Calculated properties

Q: What does optB88-vdW//r2SCAN+rVV10 give for HfI4 adsorbed on a full inhibitor layer of aniline (bound by aniline → C6H6N* + ½ H2; 2.7 per nm²) on bare W(110) surface (A = 1.48 nm² per cell) (remark: not checked against measurements)?
A: The non-dissociative adsorption energy (negative if bound) is -1.04 eV.